DFT results

DyAsTe (Pnma, #62) by r2SCAN+rVV10 => density 8.14 g/cm³, energy above competing phases -62 meV/atom
SrTiSi2O7 (Cmcm, #63) by r2SCAN+rVV10 => density 3.73 g/cm³, energy above competing phases 13 meV/atom, cohesive energy 6.58 eV/atom
Ca4BiO(BO3)3 (Cm, #8) by r2SCAN+rVV10 => density 4.11 g/cm³, energy above competing phases 18 meV/atom, cohesive energy 6.15 eV/atom
Ga4SnSb2Te (I-42m) by r²SCAN => density 5.43 g/cm³, energy above competing phases 18 meV/atom, cohesive energy 2.95 eV/atom